O-site vacancy in amorphous quaternary In–Ga–Zn–O, In:Ga:Zn = 2:1:2, 161-atom model no. 7
functional: HISS + transition-state theory with r²SCAN prefactors
remark: a learned potential made the glass; not checked against measurements; the highest saddle's energy is only estimated
base-10 logarithm of the defect diffusivity in cm²/s at 100 °C, Fermi energy at the conduction band edge, with trapping at charge 0: -24.4
base-10 logarithm of the defect diffusivity in cm²/s at 200 °C, Fermi energy at the conduction band edge, with trapping at charge 0: -19.2
base-10 logarithm of the defect diffusivity in cm²/s at 300 °C, Fermi energy at the conduction band edge, with trapping at charge 0: -15.8
base-10 logarithm of the defect diffusivity in cm²/s at 400 °C, Fermi energy at the conduction band edge, with trapping at charge 0: -13.4